[PET-MAD-S 1.6 (machine-learned potential)] NbW₂(101̄0) slab [P3̄m1], d_slab = 3.9 Å: surface energy = 3.40 J/m2
[r2SCAN] Ti₂V₂Ir(1 1 0) slab [I4/mmm], d_slab = 6.4 Å: surface energy = 2.46 J/m2